Simulation summary

DFT-r2SCAN gives orthorhombic CsNa$_{3}$P$_{4}$O$_{12}$·4H$_{2}$O (Imm2) a powder SHG coefficient of 0.43 pm/V, a largest nonlinear optical coefficient d with fundamental and second harmonic polarised in the same direction of 0.70 pm/V and a Miller's rule coefficient Δ of 0.246 pm/V.